Computed values

Crystal, Symmetry, Theory, Result
hexagonal Mg3 Ni1 Rh2 Sn3, "P-62m, no. 189", r²SCAN, calculated band gap 0.00 eV
Sr3Ag3Ga8, Immm, r²SCAN, absorption of a small sphere in water (400 to 700 nm) 12 μm²/μm³; absorption of a small sphere in water (700 to 1350 nm) 4.3 μm²/μm³
cubic Au4 Sr1 Te1, "F-43m, no. 216", r²SCAN, absorption of a small sphere in water (400 to 700 nm) 11 μm²/μm³; absorption of a small sphere in water (700 to 1350 nm) 2.6 μm²/μm³
tetragonal Al1 N1 Sc2 Zr1, "P4/mmm, no. 123", r²SCAN, colour CIELAB (L*) 80; colour CIELAB (a*) -5; colour CIELAB (b*) 2; colour CIELAB (C*) 5
tetragonal Co1 K2 O7 V2, "P-421m, no. 113", HSE, calculated least direct gap 3.66 eV
Pd7AgSe2, I4/mmm, r²SCAN, colour CIELAB (L*) 81; colour CIELAB (a*) 0.00; colour CIELAB (b*) 3; colour CIELAB (C*) 3
monoclinic C6H4Br2O, "P21/c, no. 14", r2SCAN+rVV10, field gradient Vzz (O) 14.6 ×10²¹ V/m²; field gradient's asymmetry (O) 0.83; quadrupole coupling size (O) 9.03 MHz; highest NQR line (O) 2.46 MHz
orthorhombic sodium orthostannate, "Cmcm, no. 63", r2SCAN shifted to the HSE06 gap, refractive index at long wavelengths 1.65; electronic permittivity 2.73; refractive index at 589 nm 1.69; birefringence at long wavelengths 0.042; birefringence at 589 nm 0.044; Abbe number 23
orthorhombic Al1 Au1 Y1 Zn2, "Imm2, no. 44", r²SCAN, mean Bader charge (Y) 1.78 e; mean Bader charge (Au) -2.01 e; mean Bader charge (Zn) -0.53 e; mean Bader charge (Al) 1.28 e
Cu3(SeO3)2Cl2, P-1, r²SCAN, electron mass (along a) 3.0 m_e
SrAl2GeO6, C2/c, r²SCAN, electron density of states mass 0.45 m_e; effective density of conduction states at 300 K 7.5e+18 per cm³; distance to the next conduction band 2.42 eV; hole mass 2.4 m_e; hole density of states mass 2.3 m_e; effective density of valence states at 300 K 8.8e+19 per cm³
monoclinic Bi1 La3 Ru1, "Pm, no. 6", r2SCAN+rVV10, "electrons per atom (filled shells, Bi 6s) 1.6; band centre from the Fermi level (filled shells, Bi 6s) -10.96 eV; electrons per atom (filled shells, Bi 6p) 3.7; band centre from the Fermi level (filled shells, Bi 6p) -2.56 eV"